Calculated properties

trigonal TaNb2C3 (P-3m1, #164) by PBE -> DOS near E_F (about ±0.2 eV) 0.329 states/eV per atom
NiAl, thin film exposing the (110) face, thickness ≈ 8 Å by LDA -> DOS near E_F (about ±0.2 eV) 0.499 states/eV per atom
Heusler MnCo2Si (Fm-3m, #225) by PW91 -> DOS near E_F (about ±0.2 eV) 0.302 states/eV per atom, avg. Fermi velocity v_F 5.161 10⁵ m/s, electron spin polarization in an energy window around E_F 99.20 %, largest local magnetic moment (spin contribution) 2.900 Bohr magnetons; vs measured: ordered moment = 3.6 μB (L21, for Mn)
HfC, thin film exposing the (001) face, ~12 Å thick, outermost Hf replaced by V by PBE (remark: doubtful) -> DOS near E_F (about ±0.2 eV) 0.258 states/eV per atom
Pd2Ni3, thin film exposing the (100) face, thickness ≈ 7 Å, indexed as {211} in the underlying cubic cell by PW91 -> DOS near E_F (about ±0.2 eV) 1.672 states/eV per atom, electron spin polarization in an energy window around E_F -78.47 %, largest local magnetic moment (spin contribution) 0.813 Bohr magnetons
tetragonal Na2Au (I4/mcm, #140), (100) surface, film thickness 11.1 Å by r2SCAN+SOC (remark: doubtful) -> DOS near E_F (about ±0.2 eV) 0.338 states/eV per atom
TiNbRu2, thin film exposing the (110) face, thickness ≈ 9 Å by PBEsol (remark: doubtful) -> DOS near E_F (about ±0.2 eV) 0.763 states/eV per atom
NiGe, thin film exposing the (001) face, ~12 Å thick, outermost Ge replaced by Si by PBE -> DOS near E_F (about ±0.2 eV) 0.428 states/eV per atom
delta-AuSn by PBEsol+D3(BJ) -> DOS near E_F (about ±0.2 eV) 0.317 states/eV per atom, avg. Fermi velocity v_F 11.42 10⁵ m/s
Zr2SiGe (P21/m), (010) surface, 7.7 Å film by PW91 -> DOS near E_F (about ±0.2 eV) 0.503 states/eV per atom
FeB-type HfSi, (100) surface, film thickness 13.8 Å by r2SCAN -> DOS near E_F (about ±0.2 eV) 0.426 states/eV per atom
tetragonal PtNiGeSi (P4mm, #99), (110) surface, film thickness 9.4 Å by PBE -> DOS near E_F (about ±0.2 eV) 0.243 states/eV per atom